{"compound": "GaAl5N6", "space_group": "Cm", "system": "O substituting for N (site 4 of 6), 8.33% O", "method": "DFT-r2SCAN", "theoretical widest gap near the Fermi level [eV]": 3.900, "theoretical gap between filled and empty levels [eV]": 0.000}